At the r2SCAN with independent particles and HSE06's gap level, CaHfS3 (Pnma) shows an electronic permittivity by independent particles of 7.22, a spread of the onset of absorption between polarisations of 0.09 eV, a limiting solar efficiency of a film 500 nm thick of 12.6 % and an absorption coefficient at 589 nm of 0.00 per μm.
At the r2SCAN+rVV10 with independent particles and HSE06's gap level, K2AuSb (Cmcm) shows an electronic permittivity by independent particles of 7.63, a spread of the onset of absorption between polarisations of 0.47 eV, a limiting solar efficiency of a film 500 nm thick of 20.5 % and an absorption coefficient at 589 nm of 3.37 per μm.
At the r2SCAN with independent particles and HSE06's gap level, AcCl3 (actinium chloride) (P63/m) (gap: HSE06, wavelength: 589, thickness: 500) shows an electronic permittivity by independent particles of 3.29.
According to r2SCAN+rVV10 with independent particles and r2SCAN+rVV10's gap, KCuTe (P63/mmc) (gap: own, wavelength: 589, thickness: 500) has an electronic permittivity by independent particles of 6.96.
At the r2SCAN+rVV10 with independent particles and r2SCAN+rVV10's gap level, Sn2P2S6 (tin thiohypodiphosphate) (R-3) shows an electronic permittivity by independent particles of 8.62 and a spread of the onset of absorption between polarisations of 0.10 eV.
According to r2SCAN with independent particles and optB86b-vdW's gap, Sn2NBr (C2/c) has an electronic permittivity by independent particles of 9.00 and a spread of the onset of absorption between polarisations of 0.30 eV.
According to r2SCAN+rVV10 with independent particles and G0W0's gap, Al2WO6 (P-31m) has an electronic permittivity by independent particles of 4.72.
At the an independent-particle absorption spectrum (r2SCAN, shifted to HSE06's gap) level, Be2TaN3 (P-3m1) shows an electronic permittivity by independent particles of 7.53, a spread of the onset of absorption between polarisations of 0.04 eV and a theoretical height of the onset of absorption above the band gap of 0.91 eV.
According to r2SCAN+rVV10 with independent particles and HSE06's gap, LuNbN2 (P63/mmc) has an electronic permittivity by independent particles of 16.23, a spread of the onset of absorption between polarisations of 1.04 eV, a limiting solar efficiency of a film 500 nm thick of 20.6 % and an absorption coefficient at 589 nm of 23.72 per μm.
According to r2SCAN with independent particles and HSE06's gap, Ba2CaMoO6 (Fm-3m) has an electronic permittivity by independent particles of 4.58, a Abbe number of 18.5, a spread of the onset of absorption between polarisations of 0.00 eV and an absorption coefficient at 589 nm of 0.00 per μm.
At the an independent-particle absorption spectrum (r2SCAN, shifted to HSE06's gap) level, KNaTeO3 (P-3) shows an electronic permittivity by independent particles of 3.14, a Abbe number of 27.3, a spread of the onset of absorption between polarisations of 0.44 eV and a theoretical height of the onset of absorption above the band gap of 0.13 eV.
According to r2SCAN with independent particles and r2SCAN's gap, ordered Mg0.5Cd0.5SnP2 (P2221) has an electronic permittivity by independent particles of 9.64 and a spread of the onset of absorption between polarisations of 0.11 eV.
According to r2SCAN with independent particles and HSE06's gap, BS2 (boron disulfide) (Cm) has an electronic permittivity by independent particles of 4.15, a Abbe number of 16.8, a spread of the onset of absorption between polarisations of 0.18 eV and an absorption coefficient at 589 nm of 0.00 per μm.
At the r2SCAN with independent particles and HSE06's gap level, Rb6(TeO3)TeF2 (P3m1) shows an electronic permittivity by independent particles of 3.16, a Abbe number of 8.3, a spread of the onset of absorption between polarisations of 0.15 eV, a limiting solar efficiency of a film 500 nm thick of 4.3 % and an absorption coefficient at 589 nm of 0.00 per μm.
According to r2SCAN with independent particles and HSE06's gap, K16O7(O2) (Immm) has an electronic permittivity by independent particles of 2.82, a Abbe number of 16.2, a spread of the onset of absorption between polarisations of 0.01 eV, a limiting solar efficiency of a film 500 nm thick of 1.1 % and an absorption coefficient at 589 nm of 0.00 per μm.
At the r2SCAN+rVV10 with independent particles and HSE06's gap level, Rb2Pd3S4 (Fmmm) shows an electronic permittivity by independent particles of 6.44, a spread of the onset of absorption between polarisations of 0.47 eV, a limiting solar efficiency of a film 500 nm thick of 15.1 % and an absorption coefficient at 589 nm of 0.00 per μm.
At the an independent-particle absorption spectrum (r2SCAN, shifted to HSE06's gap) level, BaGa2As2 (P21/c) shows an electronic permittivity by independent particles of 11.39, a long-wave birefringence by independent particles of 0.233, a long-wave refractive index by independent particles of 3.38, a spread of the onset of absorption between polarisations of 0.09 eV and a theoretical height of the onset of absorption above the band gap of 0.25 eV.
At the r2SCAN+rVV10 with independent particles and r2SCAN+rVV10's gap level, SnSeS (P2/m) shows an electronic permittivity by independent particles of 8.76 and a spread of the onset of absorption between polarisations of 0.25 eV.
According to r2SCAN+D4 with independent particles and r2SCAN+D4's gap, GeSbTe2I (P-3m1) has an electronic permittivity by independent particles of 26.82 and a spread of the onset of absorption between polarisations of 0.09 eV.
According to r2SCAN+rVV10 with independent particles and G0W0's gap, InGeTe3 (P-31m) has an electronic permittivity by independent particles of 11.47.
At the r2SCAN with independent particles and HSE06's gap level, orthorhombic calcium titanate shows an electronic permittivity by independent particles of 4.98, a Abbe number of 18.9, a spread of the onset of absorption between polarisations of 0.01 eV and an absorption coefficient at 589 nm of 0.00 per μm. In the lab, it shows an electronic permittivity of 6 (square of refractive index).
At the r2SCAN with independent particles and HSE06's gap level, Ba2(O2)F2 (C2/m) (gap: HSE06, wavelength: 589, thickness: 500) shows an electronic permittivity by independent particles of 2.71.
According to r2SCAN+rVV10 with independent particles and r2SCAN+rVV10's gap, GaGeSe (R-3m) has an electronic permittivity by independent particles of 9.93 and a spread of the onset of absorption between polarisations of 1.22 eV.
According to r2SCAN+rVV10 with independent particles and HSE06's gap, InSnBr3 (Cmcm) has an electronic permittivity by independent particles of 6.06, a spread of the onset of absorption between polarisations of 0.36 eV, a limiting solar efficiency of a film 500 nm thick of 10.7 % and an absorption coefficient at 589 nm of 0.00 per μm.
According to r2SCAN+rVV10 with independent particles and HSE06's gap, olivine-type Ca2GeS4 has an electronic permittivity by independent particles of 4.45, a Abbe number of 20.6, a spread of the onset of absorption between polarisations of 0.17 eV and an absorption coefficient at 589 nm of 0.00 per μm.
According to an independent-particle absorption spectrum (r2SCAN, shifted to HSE06's gap), NaGe2N3 (Cmc21) has an electronic permittivity by independent particles of 4.34, a Abbe number of 29.5, a spread of the onset of absorption between polarisations of 0.42 eV and a theoretical height of the onset of absorption above the band gap of 0.19 eV.
At the r2SCAN with independent particles and HSE06's gap level, ordered Cs0.5Rb0.5Br3 (R-3m) shows an electronic permittivity by independent particles of 4.06, a spread of the onset of absorption between polarisations of 0.01 eV, a limiting solar efficiency of a film 500 nm thick of 2.0 % and an absorption coefficient at 589 nm of 0.00 per μm.
According to r2SCAN+rVV10 with independent particles and r2SCAN+rVV10's gap, HfGeTe4 (Cmc21) has an electronic permittivity by independent particles of 14.64 and a spread of the onset of absorption between polarisations of 0.34 eV.
According to an independent-particle absorption spectrum (r2SCAN, shifted to HSE06's gap), In2ZrBr6 (Fm-3m) has an electronic permittivity by independent particles of 4.62, a Abbe number of 13.6, a spread of the onset of absorption between polarisations of 0.00 eV and a theoretical height of the onset of absorption above the band gap of 0.33 eV.
According to an independent-particle absorption spectrum (r2SCAN+rVV10, shifted to HSE06's gap), K4BeP2 (R-3m) has an electronic permittivity by independent particles of 4.49, a spread of the onset of absorption between polarisations of 0.11 eV and a theoretical height of the onset of absorption above the band gap of 0.73 eV.
According to r2SCAN+rVV10 with independent particles and HSE06's gap, CdSiP2 (cadmium silicon phosphide) (I-42d) has an electronic permittivity by independent particles of 9.16, a spread of the onset of absorption between polarisations of 0.01 eV, a limiting solar efficiency of a film 500 nm thick of 6.1 % and an absorption coefficient at 589 nm of 0.00 per μm.
According to r2SCAN+rVV10 with independent particles and HSE06's gap, Rb3P4F3 (P2/m) has an electronic permittivity by independent particles of 5.37, a spread of the onset of absorption between polarisations of 1.27 eV, a limiting solar efficiency of a film 500 nm thick of 19.0 % and an absorption coefficient at 589 nm of 8.00 per μm.